- Be2SnF6 in Cmmm: r2SCAN+rVV10 ¹¹⁹Sn QS 4.03 mm/s